Simulation summary

LAK with a full core hole on r2SCAN geometries run on low-density non-crystalline InGaZnO₄ (mass density 5.24 g/cm³), O atom (of those within 4 Å) whose 1s level changes most at an O vacancy (charge +2) (remark: such values missed their lab check; a learned potential made the glass; some sites aren't minima in HSE06; most sites include a lasting rearrangement of the glass) finished: onset of the O K-edge absorption (where the cross-section reaches 0.25 Mb, with 1 eV broadening, calibrated to ZnO's measured peak, mean over the 3 sites where it's bonded to 2 In, 1 Ga and 1 Zn) = 531.28 eV, onset of the O K-edge absorption (where the cross-section reaches 0.25 Mb, with 1 eV broadening, calibrated to ZnO's measured peak, mean over the 4 sites where it's bonded to 2 In and 1 Zn) = 531.05 eV, onset of the O K-edge absorption (where the cross-section reaches 0.25 Mb, with 1 eV broadening, calibrated to ZnO's measured peak, mean over the 3 sites where it's bonded to 2 In and 2 Zn) = 531.48 eV, onset of the O K-edge absorption (where the cross-section reaches 0.25 Mb, with 1 eV broadening, calibrated to ZnO's measured peak, mean over the 5 sites where it's bonded to 1 In, 1 Ga and 1 Zn) = 531.32 eV, centroid of the O K-edge absorption (over 528 to 548 eV, with 1 eV broadening, calibrated to ZnO's measured peak, mean over 35 sites) = 538.42 eV, centroid of the O K-edge absorption (over 528 to 548 eV, with 1 eV broadening, calibrated to ZnO's measured peak, lowest of 35 sites) = 537.71 eV